DFT results

[HSE06 hybrid DFT] alpha-Al2O3, Mg-La pair (Mg_Al–La_Al), charge 0, spin 1/2, about C1 symmetry, nucleus: O with 3 Al at 1.86 to 1.97 Å, 1 O at 2.12 Å and 1 Mg at 2.27 Å, with the most spin: isotropic part of the ¹⁷O hyperfine tensor = -63.2 MHz, ¹⁷O dipolar hyperfine coupling T (A∥ = a_iso + 2T) = -80.1 MHz, ¹⁷O quadrupole coupling constant = -7.44 MHz, asymmetry parameter η = 0.34, atomic spin population (Voronoi partitioning) = 0.485 electrons, atomic s spin population ρ_s (PAW sphere) = 0.011 electrons
[DD-PBE0 on HSE06 geometries] α-quartz SiO2 [P3221], S-P pair (S_O–P_Si), charge 0, spin 1/2, about C1 symmetry, nucleus: O with 2 Si at 1.61 Å, 4.81 Å from the atom with the most spin (remark: this charge is never the stable one): isotropic part of the ¹⁷O hyperfine tensor = -8.51 MHz, ¹⁷O dipolar hyperfine coupling T (A∥ = a_iso + 2T) = -1.57 MHz, ¹⁷O quadrupole coupling constant = -5.73 MHz, atomic spin population (Voronoi partitioning) = 0.016 electrons